Sc2Ti2B5C (Cmcm)
functional: r2SCAN
average volume per atom: 10 A^3/atom

Fe3GeTe2 (P63/mmc)
functional: r2SCAN
ρ: 6.77 g/cm3
energy relative to competing phases: 33 meV/atom
atomisation energy per atom: 3.81 eV/atom
D(E_F): 0.42 per eV per atom
experimental value: density = 7.3 g/cm³ (hexagonal, calculated from X-ray cell)

Nb, (3 2 1) surface
functional: r2SCAN
E_surf: 2.4 J/m2
experimental value: Nb (Im-3m): mean surface energy = 2.21 J/m² (at melting point, in vacuum, zero creep)

CsAg2PS4 (C2)
functional: r2SCAN, on the structure from r2SCAN+rVV10, of the electrons alone
r2SCAN refractive index: 2.238
Δn (r2SCAN): 0.266